DFT results

With r²SCAN, we obtain for Sc on Ga's site in ZnInGaO4 [R3m] (remark: this charge state isn't settled) a minimum Sc–O interatomic distance in charge state +1 of 1.99 Å and a Sc displacement from the ideal lattice site, charge state +1 of 0.03 Å.

Calculations on Al on Si's site next to C on Si's site in alpha-quartz SiO2 [P3221] (charge +1, spin 1, about C1 symmetry, nucleus: C with 3 O at 1.25 to 1.29 Å, part of the defect, 2.52 Å from the atom with the most spin) with DD-PBE0 on HSE06 geometries yield an A_iso(¹³C) of -0.14 MHz, a dipolar ¹³C hyperfine coupling constant T (A∥ = a_iso + 2T) of 0.47 MHz and a local spin population from Voronoi analysis of -0.002 electrons.

Calculations on a Cl atom (bonded to 3 Ru of the surface) of reacted ClF3 (split into Cl (on Ru) and 3 × F (on Ru)) on adsorbate-free Ru(0001) (coverage 0.99 per nm²) with RPBE ΔSCF on r²SCAN+rVV10 geometries (remark: not checked against measurements; other products may be lower) yield a chlorine 2p3/2 core-electron binding energy shift (ΔCEBE) from Cl bonded to 3 F in gaseous ClF₃, after addition of the work function of the surface without adsorbate of -8.67 eV.